monoclinic hafnium(IV) oxide (P2$_{1}$/c), vacancy–tin complex (V$_{\mathrm{O}}$–Sn$_{\mathrm{Hf}}$), O sublattice position coordinated by 3 Hf atoms, mean separation 2.08 Å, total spin magnetization 0 μB (charge state +2), 1 μB (charge state +1), metastable state of the +2 defect by HISS (remark: one charge is never the lowest (negative U); such values missed their lab check) → relaxation energy in charge state +2, from the equilibrium geometry of charge state +1 1.61 eV, mean number of phonons emitted (Huang–Rhys factor) on relaxing in charge state +2 from the charge +1 geometry 50, 1D effective phonon energy ħΩ, charge +2, +2/+1 CCD 28 meV, relaxation energy in charge state +1, from the equilibrium geometry of charge state +2 1.58 eV, mean number of phonons emitted (Huang–Rhys factor) on relaxing in charge state +1 from the charge +2 geometry 49, 1D effective phonon energy ħΩ, charge +1, +2/+1 CCD 28 meV